Calculated properties

substitutional B on the C site near the SiO₂/4H-SiC(112̄0) interface, 2.2 Å into the 4H-SiC from interface 1 by DFT (r2SCAN) (remark: one site in one model; one charge is only metastable; includes a wider rearrangement of the stack; the same calculation in HSE06 missed its lab check) -> thermodynamic transition level ε(+3/+2) relative to the 4H-SiC valence band maximum -0.54 eV, thermodynamic transition level ε(+2/+1) relative to the 4H-SiC valence band maximum -0.31 eV